r2SCAN meta-GGA predicts that the (10-11) surface of Na2SiH6 (P-3m1) has a surface energy of 0.25 J/m².
r2SCAN meta-GGA gives NiPd2Se(010) (Cmcm) (nonmagnetic calculation) a surface energy of 0.71 J/m².
r2SCAN meta-GGA gives TiNiP(013) (Pnma) (nonmagnetic calculation) a surface energy of 2.03 J/m².
r2SCAN meta-GGA predicts that the (01-14) surface of Cs3AgI2 (P-3m1) has a surface energy of 0.15 J/m².
r2SCAN meta-GGA predicts that Cs2O(210) (Fm-3m) (remark: perhaps lowered by a distortion) has a surface energy of 0.19 J/m².
r2SCAN meta-GGA gives Ti2MoFe6(11-29) (R-3m) a surface energy of 2.58 J/m².
r²SCAN+rVV10 predicts that YZrMn2C2(113) (P-4m2) has a surface energy of 1.95 J/m².
r²SCAN+U gives β-CrPO4(011) a surface energy of 1.24 J/m².
r2SCAN meta-GGA predicts that La2BeAlGeSi(0001) (P63mc) has a surface energy of 1.37 J/m².
DFT (PBEsol) gives Zr6Co2C5N(120) (Pmmm) a surface energy of 1.76 J/m².
r²SCAN+rVV10 gives the (01-12) surface of Ag2GaIO6 (R-3) a surface energy of 0.77 J/m².
r2SCAN meta-GGA predicts that Nb3Al(111) (P42/n) has a surface energy of 2.10 J/m².
r2SCAN meta-GGA predicts that Co2SiO4(101) (I-42d) has a surface energy of 1.13 J/m².
r2SCAN meta-GGA gives the (10-3) surface of Ba3BiO6 (P21/c) a surface energy of 0.35 J/m².
r2SCAN meta-GGA predicts that TiO2(001) (P42/n) has a surface energy of 0.75 J/m². Measurements on TiO2 (rutile, P42/mnm) find a mean surface energy of 2.2 J/m² (calorimetry).
r2SCAN meta-GGA predicts that FeBeSi(110) (Pnma) (nonmagnetic calculation) has a surface energy of 2.74 J/m².
r2SCAN meta-GGA predicts that Be2SiC2(10-15) (P63mc) (remark: perhaps lowered by a distortion) has a surface energy of 2.55 J/m².
r²SCAN+D4 gives TeS2(100) (C2) a surface energy of 0.13 J/m².
r2SCAN meta-GGA predicts that NaBaP(10-11) (P63/mmc) (remark: may be polar) has a surface energy of 0.66 J/m².
r²SCAN+rVV10 gives Cr2Se2IBr(121) (Imm2) (remark: may be polar) a surface energy of 0.50 J/m².
r2SCAN meta-GGA predicts that the (10-10) surface of Nb2MnFe3 (P63/mmc) has a surface energy of 2.68 J/m².
r²SCAN+rVV10 gives the (210) surface of rutile MgF2 (P42/mnm) a surface energy of 1.06 J/m².
DFT (PBEsol) gives SrFeAlTiN2(010) (P21/m) a surface energy of 1.55 J/m².
r2SCAN meta-GGA predicts that NaAlTe2(120) (Pmc21) has a surface energy of 0.24 J/m².
r2SCAN meta-GGA predicts that Co3Rh(331) (Fm-3m) has a surface energy of 2.46 J/m².
r²SCAN+rVV10 gives PtGeTe(010) (Pca21) a surface energy of 0.80 J/m².
r2SCAN meta-GGA predicts that ZrNb2Fe5(10-14) (R3m) has a surface energy of 2.53 J/m².
r2SCAN meta-GGA gives BaCuNbS4(100) (I-4) a surface energy of 0.19 J/m².
r2SCAN meta-GGA gives Co6RhPt(110) (Fm-3m) a surface energy of 2.47 J/m².
r2SCAN meta-GGA gives MnFe8(631) (I4/mmm) a surface energy of 2.53 J/m².
r²SCAN+rVV10 predicts that Cs2SrCdI6(11-2) (P21/c) has a surface energy of 0.28 J/m².
r2SCAN meta-GGA predicts that the (031) surface of Ti3BO (Pnma) has a surface energy of 2.23 J/m².